Sr₄PI₅ (C2/m, monoclinic)
functional: a fit to the RPA's screening (on r2SCAN's bands)
inverse range of the dielectric screening: 1.14 Å⁻¹

BaZnSiO₄ (P6₃, hexagonal)
functional: a fit to the RPA's screening (on r2SCAN's bands)
inverse range of the dielectric screening: 1.36 Å⁻¹

MgZn₃O₄ (Cm, monoclinic)
functional: a fit to the RPA's screening (on r2SCAN's bands)
inverse range of the dielectric screening: 1.39 Å⁻¹

SrGa2O4 (P21/c)
functional: a fit to the RPA's screening (on r2SCAN's bands)
inverse range of the dielectric screening: 1.35 Å⁻¹

cristobalite-type BAsO4 (I-4)
functional: a fit to the RPA's screening (on r2SCAN's bands)
inverse range of the dielectric screening: 1.42 Å⁻¹

Ga₂AlAsTe₃ (Cm, monoclinic)
functional: a fit to the RPA's screening (on r2SCAN's bands)
inverse range of the dielectric screening: 1.16 Å⁻¹

α-NaFeO2-type KBiS₂
functional: a fit to the RPA's screening (on r2SCAN's bands)
inverse range of the dielectric screening: 1.19 Å⁻¹

SrAl2O4 (P21)
functional: a fit to the RPA's screening (on r2SCAN's bands)
inverse range of the dielectric screening: 1.36 Å⁻¹

YScO₃ (Ibca, orthorhombic)
functional: a fit to the RPA's screening (on r2SCAN's bands)
inverse range of the dielectric screening: 1.39 Å⁻¹

MgBe₂Se₃ (Cmc2₁, orthorhombic)
functional: a fit to the RPA's screening (on r2SCAN's bands)
inverse range of the dielectric screening: 1.22 Å⁻¹

Cu₂HgSiTe₂Se₂ (P1, triclinic)
functional: a fit to the RPA's screening (on r2SCAN's bands)
inverse range of the dielectric screening: 1.20 Å⁻¹

InBF₄ (Pnma, orthorhombic)
functional: a fit to the RPA's screening (on r2SCAN's bands)
inverse range of the dielectric screening: 1.28 Å⁻¹

CdGeO₃ ilmenite
functional: a fit to the RPA's screening (on r2SCAN's bands)
inverse range of the dielectric screening: 1.47 Å⁻¹

Li₇NbO₆ (R3, rhombohedral)
functional: a fit to the RPA's screening (on r2SCAN's bands)
inverse range of the dielectric screening: 1.36 Å⁻¹

MgCd₄S₅ (I-4, tetragonal)
functional: a fit to the RPA's screening (on r2SCAN's bands)
inverse range of the dielectric screening: 1.22 Å⁻¹

Ba₆La₂Ga₄O₁₅ (Cc, monoclinic)
functional: a fit to the RPA's screening (on r2SCAN's bands)
inverse range of the dielectric screening: 1.37 Å⁻¹